DFT results

## GaAl3P2Sb2 in P-4m2, +3% biaxial strain in the (001) plane, other dimensions held
r²SCAN+D3(BJ) results
direction-averaged hole mass m_h (harmonic mean): 0.226 m0
ΔE vs. the undeformed cell: 21.32 meV per atom
direction-averaged in-plane stress σ_ip (positive for tension): 4.402 GPa

## trigonal Al₂ScN₃ in P3m1, No. 156, +1.5% uniaxial strain along [1-100]
PBEsol results
direction-averaged hole mass m_h (harmonic mean): 2.121 m0
ΔE vs. the undeformed cell: 1.784 meV per atom
σ_uniaxial (tensile > 0): 3.304 GPa

## CaSnTi2O6 in Pmm2
r²SCAN+rVV10 results
direction-averaged hole mass m_h (harmonic mean): 1.216 m0

## trigonal Ga₄Se₃S in P3m1, No. 156
PBE+D3(BJ) results
direction-averaged hole mass m_h (harmonic mean): 0.256 m0

## SnWO5 in Pmn21, -3.6% uniaxial strain along [001]
PBEsol results
direction-averaged hole mass m_h (harmonic mean): 2.584 m0
σ_uniaxial (tensile > 0): -6.450 GPa

## ScAlB2N4 in R3m
PBEsol results
direction-averaged hole mass m_h (harmonic mean): 0.759 m0

## trigonal Pb₂GeS₂Se in P3m1, No. 156
PBEsol results
direction-averaged hole mass m_h (harmonic mean): 0.179 m0

## WMo3SeTe7 in P3m1
rev-vdW-DF2 results
direction-averaged hole mass m_h (harmonic mean): 1.331 m0